First-principles data

When tetragonal copper iron indium telluride Cu4FeIn3Te8 [P-4] is calculated with r2SCAN meta-GGA, the largest atomic moment is 3.51 μB, the magnetisation is 0.00 T and the lead of parallel spins over the best other order is -83.5 meV per magnetic atom.
When Dy5Mo(BO3)6 [P-1] is calculated with r2SCAN meta-GGA (remark: 4f moments left out; the magnetic order is undecided), the largest atomic moment is 1.79 μB, the magnetisation is 0.10 T and the lead of parallel spins over the best other order is -0.2 meV per magnetic atom.
When monoclinic strontium silver oxide Sr15Ag4O24 [P2] is calculated with r2SCAN meta-GGA, the largest atomic moment is 0.28 μB, the magnetisation is 0.00 T and the lead of parallel spins over the best other order is -3 meV per magnetic atom.
We ran r2SCAN+rVV10 on 2H-NbS2 [P63/mmc] and found that its largest atomic moment is 0.42 μB, its magnetisation is 0.00 T and its lead of parallel spins over the best other order is -6 meV per magnetic atom.